Compound & System & Method & Remark & Initial-state Ga 1s core-level binding energy shift relative to the Ga average in the defect-free film [eV] & Initial-state Ga 1s core-level binding energy shift relative to the same atom in the defect-free structure [eV] \\
\hline
amorphous GaZnO_x (Ga/Zn = 1/2) & Ga atom (bonded to 4 O; 2.45 Å from the defect) at an O vacancy holding two H (charge +2; as one H on metal and a hydroxyl; the missing O was bonded to 4 Zn; nearest metals Zn at 1.8 Å, Zn at 1.9 Å, Zn at 2.1 Å, Zn at 2.4 Å and Zn at 3.4 Å) & r²SCAN & not checked against measurements; a learned potential made the glass; without the cell's charged background, about 0.2 eV higher per unit of positive charge; with the core hole its sign may differ & -0.08 & 0.30 \\
amorphous InGaZnO_x (In/Ga/Zn molar ratio 2/3/1) & Ga atom (bonded to 5 O; 3.81 Å from the defect) at an O vacancy holding one H (charge +1; as H on metal; the missing O was bonded to 1 In and 2 Ga; nearest metals Ga at 1.8 Å, In at 2.2 Å, Ga at 2.5 Å, Ga at 3.4 Å and Ga at 3.8 Å) & r²SCAN & not checked against measurements; a learned potential made the glass; without the cell's charged background, about 0.2 eV higher per unit of positive charge; with the core hole its sign may differ & 0.38 & -0.12 \\
amorphous InGaO_x (In/Ga = 2/1) & Ga atom (neighbours O at 1.83, 1.89 and 1.90 Å; H at 1.53 Å; nearest metal Ga at 2.88 Å; 1.53 Å from the defect) at interstitial H (charge -1; as H on metal; nearest metals Ga at 1.5 Å, In at 2.5 Å, Ga at 2.6 Å, Ga at 3.1 Å and In at 3.4 Å) & r²SCAN & not checked against measurements; a learned potential made the glass; usually not the lowest form at this charge; includes a lasting rearrangement of the glass; without the cell's charged background, about 0.2 eV higher per unit of positive charge; with the core hole its sign may differ & 0.10 & 0.20 \\
amorphous InGaZnO_x (In/Ga/Zn molar ratio 1/4/1) & Ga atom (bonded to 5 O; 3.45 Å from the defect) at an O vacancy holding two H (charge 0; as two H on metals; the missing O was bonded to 1 In, 1 Ga and 1 Zn; nearest metals Ga at 1.7 Å, Zn at 2.1 Å, In at 2.3 Å, Ga at 3.3 Å and Ga at 3.7 Å) & r²SCAN & not checked against measurements; a learned potential made the glass; with the core hole its sign may differ & -0.17 & 0.08 \\
amorphous In-Ga oxide (In:Ga = 1:2) & Ga atom (bonded to 4 O; 3.59 Å from the defect) at an O vacancy (charge 0; the missing O was bonded to 2 In and 1 Ga; nearest metals Ga at 1.6 Å, In at 1.7 Å, In at 2.7 Å, In at 2.9 Å and Ga at 3.4 Å) & r²SCAN & not checked against measurements; a learned potential made the glass; with the core hole its sign may differ & 0.07 & -0.04 \\
amorphous In-Ga oxide (In:Ga = 1:5) & Ga atom (bonded to 5 O; 3.60 Å from the defect) at an O vacancy with one H 2.2 Å away (charge -1; as H on metal; the missing O was bonded to 3 Ga; the metals nearest to the vacant site are Ga at 1.5 Å, Ga at 1.6 Å, Ga at 2.2 Å, In at 3.2 Å and Ga at 3.4 Å) & r²SCAN & not checked against measurements; a learned potential made the glass; metals trap two of the electrons, and in HSE06 such forms are almost never as stable as charge +1; without the cell's charged background, about 0.2 eV higher per unit of positive charge; with the core hole its sign may differ & -0.60 & -0.08 \\
amorphous InGaZnO_x (In/Ga/Zn molar ratio 1/3/2) & Ga atom (bonded to 4 O; 3.10 Å from the defect) at interstitial H (charge -1; as H on metal; nearest metals Ga at 1.8 Å, In at 1.9 Å, Ga at 3.1 Å, Ga at 3.3 Å and Ga at 3.3 Å) & r²SCAN & not checked against measurements; a learned potential made the glass; usually not the lowest form at this charge; includes a lasting rearrangement of the glass; without the cell's charged background, about 0.2 eV higher per unit of positive charge; with the core hole its sign may differ & -0.02 & 0.30 \\
amorphous In-Ga-Zn oxide (In:Ga:Zn = 1:2:1) & Ga atom (bonded to 6 O; 3.96 Å from the defect) at an O vacancy holding one H (charge +1; as H on metal; the missing O was bonded to 2 Ga and 1 Zn; nearest metals Ga at 1.7 Å, Zn at 2.2 Å, Ga at 2.9 Å, Ga at 3.0 Å and Zn at 3.3 Å) & r²SCAN & not checked against measurements; a learned potential made the glass; includes a lasting rearrangement of the glass; without the cell's charged background, about 0.2 eV higher per unit of positive charge; with the core hole its sign may differ & -0.34 & -0.14 \\
amorphous GaZnO_x (Ga/Zn = 5/1) & Ga atom (bonded to 4 O; 3.05 Å from the defect) at interstitial H (charge +1; as a hydroxyl; nearest metals Ga at 2.4 Å, Ga at 2.5 Å, Ga at 2.5 Å, Zn at 3.0 Å and Ga at 3.1 Å) & r²SCAN & not checked against measurements; a learned potential made the glass; without the cell's charged background, about 0.2 eV higher per unit of positive charge; with the core hole its sign may differ & -0.20 & 0.20 \\
a-InGaZnO$_4$ (cooling rate 3 K/ps) & Ga atom (bonded to 4 O; 3.96 Å from the defect) at interstitial H (charge -1; as H on metal; nearest metals Zn at 1.6 Å, Ga at 1.7 Å, Zn at 3.0 Å, Ga at 3.2 Å and In at 3.3 Å) & r²SCAN & not checked against measurements; a learned potential made the glass; usually not the lowest form at this charge; without the cell's charged background, about 0.2 eV higher per unit of positive charge; with the core hole its sign may differ & 0.02 & 0.04 \\
amorphous InGaZnO_x (In/Ga/Zn molar ratio 3/2/1) & Ga atom (bonded to 5 O; 3.64 Å from the defect) at an O vacancy (charge 0; the missing O was bonded to 1 In and 2 Ga; nearest metals Ga at 1.5 Å, In at 1.9 Å, Ga at 2.2 Å, Ga at 3.4 Å and Ga at 3.5 Å) & r²SCAN & not checked against measurements; a learned potential made the glass; with the core hole its sign may differ & -0.14 & -0.03 \\
amorphous Ga2O3 & Ga atom (bonded to 5 O; 3.62 Å from the defect) at an O vacancy holding two H (charge 0; as two H on metals; the missing O was bonded to 3 Ga; nearest metals Ga at 1.7 Å, Ga at 2.1 Å, Ga at 2.9 Å, Ga at 3.2 Å and Ga at 3.5 Å) & r²SCAN & not checked against measurements; a learned potential made the glass; with the core hole its sign may differ & -0.64 & 0.04 \\